First-principles data

- InGaZnO4 in P2/m, Sn on Ga's site, with its cations ordered, in its lowest form at each charge: DFT-HSE06 (remark: not checked against measurements) lowest principal elastic dipole moment at charge +1 and E_F = E_v (positive sign: defect expands the lattice) 6.8 eV, second-largest principal value of the elastic dipole tensor P_ij at q = +1 with the Fermi level at the valence band edge (positive sign for expansion) 8.2 eV, largest principal value of the elastic dipole tensor in charge state +1 with the Fermi level at the VBM (positive for lattice expansion) 12.7 eV
- gas-phase DEA channel Al(OH)3 + e⁻ → Al(OH)2⁻ + OH: r2SCAN-D4//ωB97X-D3(BJ) (remark: not checked against measurements) thermochemical reaction threshold ΔE(0 K) 4.06 eV
- Ag on Cu's site in amorphous Cu50Ta50, mean over sites: PBEsol on r2SCAN geometries (remark: not checked against measurements; a learned potential made the glass; only 2 sites gave a value; sites were chosen for an easy hop of the host's atom) binding energy to a neighboring Cu vacancy (positive = attractive) 0.11 eV, ΔE‡ for the hop into a neighboring Cu vacancy 0.51 eV
- fluorinated m-ZrO2(-111) with 18.0 F/nm², reaction Zr(py)* + 4 F* → Zr vacancy + ZrF4(py)(g) (py = pyridine) at a top Zr atom (originally bonded to already come out onto the surface, 6.4 Å from its site, and has 6 F), surface: rebuilt, cell area: 1.33 nm²: ωB97M-V//r2SCAN+rVV10 (remark: not checked against measurements; includes a rearrangement of the surface; the surface has many rebuilt forms, and lower ones may exist; the surface is metastable, as it has a lower form) etch product desorption energy 3.23 eV
- Si(100)-(2×1):H (one H on each dimer atom) with 0.8 H per nm² replaced by Br, 1.18 nm² surface cell: rev-vdW-DF2//r2SCAN+rVV10 (remark: r2SCAN+rVV10 missed its lab check on level shifts) shift of the vacuum level from the unmodified surface, relative to the potential deep in the slab 0.19 eV
- amorphous gallium-zinc oxide (1:2 Ga:Zn), O atom (bonded to 1 Ga and 3 Zn; 2.87 Å from the defect) at interstitial H (charge -1; as H on metal; nearest metals Zn at 1.6 Å, Zn at 1.8 Å, Ga at 2.8 Å, Ga at 2.9 Å and Ga at 3.1 Å): DFT-r2SCAN (remark: such values missed their lab check; a learned potential made the glass; usually not the lowest form at this charge) ¹⁷O quadrupole coupling constant (C_Q) -2.89 MHz, asymmetry parameter of the nuclear quadrupole interaction 0.19
- polar orthorhombic (Pca21) ZrO2 with Sc on 6.25% of the cation sites and F on 3.12% of the anion sites, stress-free, one quasi-random Zr30Sc2O62F2 cell, uniform polarization reversal with oxygen crossing the cation planes, through Pbcm: r2SCAN+rVV10 mean anion travel with respect to the cation sublattice 0.700 Å, path-averaged Z* per anion -1.95 e
- two-atom system of uncharged Re and Hg in free space, Φ = V/V_C, with V_C the bare-nucleus Coulomb repulsion, lowest electronic state found: scalar-relativistic r2SCAN (remark: not checked against measurements) screening function at r = 0.45 Å 0.0411, screening function at r = 0.5 Å 0.0318, screening function at r = 0.6 Å 0.0196, screening function at r = 0.7 Å 0.0127, screening function at r = 0.8 Å 0.00839, screening function at r = 0.9 Å 0.00565
- two-atom system of uncharged Nb and Mo in free space, head-on approach along the lowest potential curve found, at the stated c.m. energy: scalar-relativistic CCSD(T) (remark: not checked against measurements) distance of closest approach r_0 at E = 30 eV 1.320 Å, distance of closest approach r_0 at E = 100 eV 1.111 Å, distance of closest approach r_0 at E = 300 eV 0.903 Å, distance of closest approach r_0 at E = 1000 eV 0.666 Å, distance of closest approach r_0 at E = 3000 eV 0.4729 Å
- reaction Co(tmeda)* → Co(CH3N(CH3)CH2CHN(CH3)CH3)* + H* on Co(0001), tmeda: tetramethylethylenediamine: harmonic transition-state theory on RPBE//rev-vdW-DF2 (remark: the barrier may be too low, as DFT didn't follow the whole path) lg(k_fwd/s⁻¹) at 200 °C -1.8, lg(k_fwd/s⁻¹) at 300 °C 0.9, lg(k_fwd/s⁻¹) at 400 °C 2.8, base-10 logarithm of the per-site reverse rate constant in s⁻¹ at 300 °C and unit coverages 9.6
- cubic magnesia in Fm-3m, Cu on the Mg site, q = -1: r2SCAN + T-matrix (remark: not checked against measurements; the defect's scattering is probably a little low; a weak resonance can come from the cell's size) phonon frequency at the scattering resonance 3.2 THz
- K adatom on free-standing single-layer hexagonal BN with an SW defect, transition state for permeation through the layer: r2SCAN+rVV10 (remark: the atom heals the defect) height above the mid-plane of the sheet -0.02 Å, Bader partial charge of potassium 0.76 e, Hirshfeld magnetic moment of K 0.09 Bohr magnetons, total spin moment of the cell 1 Bohr magnetons, shortest potassium–boron distance 2.32 Å, shortest potassium–nitrogen distance 2.33 Å